First-principles data

According to HSE06 hybrid DFT, HfMo2SiC4 in No. 156 (in the unit cell of TiMo2SiC4) has a calculated energy band gap of 0.0 eV.
According to HSE06 hybrid DFT, Cu2CdSiSTe3 in No. 8 has a cell volume per atom of 26 Å³/atom.
According to r2SCAN+rVV10, Tl3SeCl in No. 12 has a calculated energy band gap of 0.5 eV.
At the DFT (PBEsol) level, CdZn2Se3 in Imm2 (at 2 GPa) shows a calculated energy band gap of 1.0 eV.
According to DFT-LDA, La2Al2Se (lanthanum aluminum selenide) in No. 166 has a heat of formation of -1.1 eV atom⁻¹.
According to DFT (PBEsol), intermetallic Pt2Cu in No. 194 has a cell volume per atom of 14 Å³/atom.
At the SCAN+rVV10 level, Tl2MgGeS4 in I-42m shows a calculated minimum direct energy gap of 0.975 eV.
At the vdW-DF level, InGaSSe2 in No. 9 (biaxially strained by -1.5% in the (010) plane, cell otherwise fixed) shows a calculated minimum direct energy gap of 0.850 eV.
According to optB88-vdW, CoSi2 in I4/mcm (at 3 GPa) has a lowest optical phonon frequency at Γ (imaginary shown as negative) of 177.7 cm-1.
At the DFT (PBEsol) level, intermetallic NiPt2Zn in No. 123 shows a lowest optical phonon frequency at Γ (imaginary shown as negative) of 107.9 cm-1.
According to DFT (PBEsol), FrBrCl in No. 12 (at a pressure of 2 GPa) (remark: without LO-TO splitting) has a highest optical phonon frequency at Γ of 256 cm-1.
According to HSE06 hybrid DFT, Ba2LaTaO6 (barium lanthanum tantalum oxide) in No. 148 has a heat of formation of -3.2 eV atom⁻¹.